Calculated properties

Ga4Bi2O9 (Pbam, no. 55); r²SCAN; net moment: 0.00 μB/atom
AlLi3 (P63/mmc, no. 194), no spin; r²SCAN; volume: 17.4 Å³/atom
NbNaSe2 (P63/mmc, no. 194); HSE; calculated least direct gap: 1.57 eV
FeTc2Si (Fm-3m, no. 225); GGA-PBE; density: 8.92 g/cm³; energy above competing phases: -5 meV/atom; cohesive energy: 6.10 eV/atom; states at Fermi level: 0.63 per eV per atom
rubidium fluoride (RbF) (R3m, no. 160), gap: HSE06; the Bethe-Salpeter equation (on r2SCAN's bands); binding energy of the lowest singlet exciton by the Bethe-Salpeter equation: 1.486 eV; height of the first bright exciton above the lowest singlet: 0.000 meV; total oscillator strength of the first bright exciton: 1.51 per nm³; best-polarised oscillator strength of the first bright exciton: 2.3 per nm³; vs measured: RbF (Fm-3m): exciton binding energy 0.8 eV (tightly bound (Frenkel) exciton)
Ga2Pt3Y (P6mm, no. 183); r²SCAN; density: 12.72 g/cm³; cohesive energy: 5.45 eV/atom; states at Fermi level: 0.34 per eV per atom
Ni3VMg2Sb3 (Imm2, no. 44); GGA-PBE; density: 6.59 g/cm³; energy above competing phases: -22 meV/atom; cohesive energy: 3.79 eV/atom
BiAgCs2 (P63/mmc, no. 194); HSEsol; density: 5.78 g/cm³; energy above competing phases: 101 meV/atom
Ta3O7F (Cmm2); r²SCAN; net moment: 0.00 μB/atom
NIO3 (Pnma); r2SCAN+rVV10; net moment: 0.00 μB/atom
VLiPO4 (Cmcm, no. 63); PBE+U; density: 3.47 g/cm³
lithium chromium oxide (LiCrO2) (R3m, no. 160); r2SCAN+rVV10; density: 4.37 g/cm³; energy above competing phases: 24 meV/atom; cohesive energy: 5.21 eV/atom